First-principles data

compound  case  method  remark  initial-state In 1s binding-energy shift (relative to its element's mean in the defect-free film) [eV]  initial-state In 1s binding-energy shift (relative to the same atom without the defect) [eV]
non-crystalline In-Ga oxide of metal composition In:Ga = 3:1  In atom (with a share of the trapped electrons; neighbours O at 2.05, 2.22, 2.23, 2.39 and 2.42 Å; nearest metal In at 2.95 Å; 4.48 Å from the defect) at interstitial H (charge -1; as a hydroxyl; nearest metals Ga at 2.3 Å, In at 2.7 Å, In at 2.8 Å, In at 2.9 Å and In at 3.1 Å)  r2SCAN  not checked against measurements; a learned potential made the glass; metals trap two of the electrons, and in HSE06 such forms are almost never as stable as charge +1; includes a lasting rearrangement of the glass; without the cell's charged background, about 0.2 eV higher per unit of positive charge; with the core hole its sign may differ  0.34  0.33